DFT results

With r2SCAN, we obtain for substitutional Ga on the Al site (site 1 of 3) in orthorhombic Ca2IrPt3Al4 (C222, orthorhombic) (1 out of 12) a substitution energy of 0.40 eV.
With r²SCAN-L, we obtain for a neutral Fe vacancy in FeZrF6 (Fm-3m) (32-atom cell, from the pure elements) (remark: doubtful: it includes the strain energy of another functional's geometry) a formation energy of 2.44 eV.